Calculated properties

Within PET-OMAD-S (machine-learned potential), a Li-on-Ga substitution (Li(Ga)) (site 2 of 3) in Ba2Pt3PdGa4 (C222) (1/12 substitution) is found to have a substitution energy E_sub of 0.34 eV.